optB88-vdW//r2SCAN+rVV10 run on amorphous Al2O3 with 7.2 OH per nm², reaction [C6H6N]* + Mo(CO)6 → [C6H6N]Mo(CO)5* + CO at a full inhibitor layer of aniline (bound by aniline + OH* → C6H6N* + H2O; 4.5 per nm²), 1.11 nm² cell (remark: not checked against measurements; from a constrained structure, not a true saddle; one patch of a glass that a learned potential made; the slab has a lower form) finished: transition-state energy (relative to the separated reactants) = 5.56 eV, activation barrier (from the adsorbed state) = 6.02 eV